Computed values

1. GeTiV [No. 59]: HSE06 calculated band gap E_g 0.00 eV
2. AlHfZn [No. 107]: HSE06 calculated band gap E_g 0.00 eV
3. AlGa3InP5 [No. 160]: PBEsol calculated band gap E_g 1.06 eV
4. Al2InP2Sb [No. 156], +1.2% biaxial strain in the (0001) plane: vdW-DF2 calculated band gap E_g 0.00 eV
5. Pb3Se2Sn2Te3 [No. 160], -1.6% uniaxial strain along [1-100]: r2SCAN calculated band gap E_g 0.29 eV
6. Ca4SiGeO8 [F222]: vdW-DF3-opt2 calculated band gap E_g 3.83 eV
7. MoP4TaW2 [No. 5]: WC calculated band gap E_g 0.00 eV
8. MgCd3 [I4/mmm], on the lattice of MgAg3: PBEsol calculated band gap E_g 0.00 eV [experimental value: unstrained MgCd3 (DO_19, P63/mmc): band gap 0 eV (a metal, no gap)]
9. Br4I2MgTh [No. 12]: LDA calculated band gap E_g 2.89 eV
10. Pb4S3Se2Zn [No. 160], on the lattice of Pb4CdS3Se2: HSE03+SOC calculated band gap E_g 0.90 eV
11. CaPb2SnTe4 [No. 123], +2.4% biaxial strain in the (001) plane: r2SCAN calculated band gap E_g 1.06 eV
12. AgGaO4Sn [No. 82]: PBEsol calculated band gap E_g 0.35 eV
13. MoS2Se4Sn2 [No. 164]: r2SCAN+SOC calculated band gap E_g 0.00 eV
14. PdRuSi2 [No. 26]: PBEsol+DMFT calculated band gap E_g 0.00 eV
15. AgS2Y [No. 141]: r2SCAN+D3(BJ) calculated band gap E_g 1.19 eV
16. Ge5Pb4Si [No. 8]: PBEsol calculated band gap E_g 0.00 eV
17. BBa2GaK2O6 [No. 8]: GW (G0W0@r2SCAN) calculated band gap E_g 4.58 eV
18. BiNa2O6Ta [No. 146], +1.6% biaxial strain in the (0001) plane, other dimensions held: HSE06 calculated band gap E_g 2.44 eV
19. Ca2GaNiPt [No. 44], at 1.5 GPa: HSE06 calculated band gap E_g 0.00 eV
20. C2GaSiZr4 [No. 187]: PBEsol calculated band gap E_g 0.00 eV
21. Al2Sn2Se3S [Fmm2], -1.5% uniaxial strain along [010]: HISS calculated band gap E_g 0.00 eV
22. NbPd8Ti3 [No. 71]: WC calculated band gap E_g 0.00 eV
23. GaInPSb [No. 25]: HSE06 calculated band gap E_g 0.34 eV
24. BaLi4Sb2 [No. 166], on the lattice of Li4BaAs2: r2SCANh calculated band gap E_g 0.86 eV